Simulation summary

At the r2SCAN level, Th3Li2As2O4 in I4/mmm shows a cell volume per atom of 17 Å^3/atom.
According to r2SCAN, Ba4InSn3 in Pmm2 has a cell volume per atom of 41 Å^3/atom.
According to r2SCAN+rVV10, In4Sn in P-421c has a cell volume per atom of 27 Å^3/atom.
According to r2SCAN, Mo5Nb in P-3m1 has a cell volume per atom of 16 Å^3/atom.
At the vdW-DF-cx level, CaGe3HCl5 in P3m1 shows a cell volume per atom of 26 Å^3/atom.
According to r2SCAN+rVV10, Al2Ba2GeSi in Imm2 has a cell volume per atom of 27 Å^3/atom.
At the PBEsol level, Cd2MgSr2 in Immm shows a cell volume per atom of 31 Å^3/atom.
According to r2SCAN+rVV10, Bi2Ti2CsN in P4/mmm has a cell volume per atom of 26 Å^3/atom.
According to r2SCAN+rVV10, Ca2NbON2 in P-3m1 has a cell volume per atom of 12 Å^3/atom.
At the r2SCAN+rVV10 level, In3Te in Pm-3m shows a cell volume per atom of 29 Å^3/atom.
According to r2SCAN, Sn3Li3AsP2 in P31m has a cell volume per atom of 23 Å^3/atom.
At the PBEsol level, Pt3YH in R3m shows a cell volume per atom of 14 Å^3/atom.
According to r2SCAN+rVV10, CaNaSb in P63/mmc has a cell volume per atom of 28 Å^3/atom.
At the r2SCAN level, Cs3Rh6Bi2As4 in I4/mmm shows a cell volume per atom of 26 Å^3/atom.
At the HSE06 level, TiLuNa3O5 in C2 shows a cell volume per atom of 12 Å^3/atom.
According to r2SCAN, ScBaKF6 in P3 has a cell volume per atom of 15 Å^3/atom.